{"formula": "Al₀.₉₄Zr₀.₀₆O₁.₂₇N₀.₁₇₃ glass", "xc": "r2SCAN+rVV10", "remark": "a learned potential made the glass", "optical dielectric constant": 3.14, "εs": 9.47}
{"formula": "Si₅₁H₄₉ glass (at.%, ρ = 1.760 g/cm³)", "xc": "r2SCAN+rVV10", "remark": "a learned potential made the glass", "optical dielectric constant": 7.43, "εs": 9.12}
{"formula": "amorphous In61Al39 oxide", "xc": "r2SCAN+rVV10", "remark": "a learned potential made the glass", "optical dielectric constant": 3.77, "εs": 12.9}
{"formula": "amorphous Ti62Ge27Zr11 oxide", "xc": "r2SCAN+rVV10", "remark": "a learned potential made the glass", "optical dielectric constant": 4.79, "εs": 21.7}
{"formula": "77.5SiO₂·11B₂O₃·4.6Al₂O₃·6.9CaO glass", "xc": "r2SCAN+rVV10", "remark": "a learned potential made the glass", "optical dielectric constant": 2.26, "εs": 4.66}
{"formula": "As₅Se₅₁S₄₄ glass", "xc": "r2SCAN+rVV10", "remark": "a learned potential made the glass", "optical dielectric constant": 5.99, "εs": 6.98}
{"formula": "54.9TiO₂·35.2ZrO₂·9.9La₂O₃ glass", "xc": "r2SCAN+rVV10", "remark": "a learned potential made the glass", "optical dielectric constant": 4.99, "εs": 26.4}
{"formula": "82.3SnO₂·13.5WO₃·4.2Ga₂O₃ glass", "xc": "r2SCAN+rVV10", "remark": "a learned potential made the glass", "optical dielectric constant": 4.12, "εs": 13.7}
{"formula": "amorphous Si67La28Al5 oxynitride with 19% N", "xc": "r2SCAN+rVV10", "remark": "a learned potential made the glass", "optical dielectric constant": 3.14, "εs": 10.7}
{"formula": "Si₀.₉₂Ca₀.₀₈O₁.₂₁₃N₀.₄₇₂ glass", "xc": "r2SCAN+rVV10", "remark": "a learned potential made the glass", "optical dielectric constant": 2.64, "εs": 5.55}
{"formula": "69.5Al₂O₃·22SrO·8.5ZrO₂ glass", "xc": "r2SCAN+rVV10", "remark": "a learned potential made the glass", "optical dielectric constant": 2.93, "εs": 10.7}
{"formula": "amorphous As9Se91", "xc": "r2SCAN+rVV10", "remark": "a learned potential made the glass", "optical dielectric constant": 7.50, "εs": 8.95}